* ordered Ba0.5Sr0.5MgBi2 (100) in #107, 11.6 Å thick: SOGGA (remark: doubtful: it includes the strain energy of another functional's geometry) surface energy 0.69 J/m2
* Mg2HfPt3 intermetallic in #164, (10-10) face, 11.8 Å thick: r2SCAN+D3(BJ)-ATM surface energy 1.86 J/m2